DFT results

gaseous Mo(NH2O)(acac)2(OH), acac: acetylacetonate
functional: ωB97M-V//ωB97X-D3(BJ)
remark: the singlet is spin-contaminated, so the true gap may be twice this
energy of the singlet relative to the triplet: 19.3 kJ/mol